{"formula": "ordered In₀.₅Al₀.₅N", "sg": "R3m", "case": "(11-20) face, 9.9 Å film", "xc": "PBEsol", "ionisation energy [eV]": 5.3}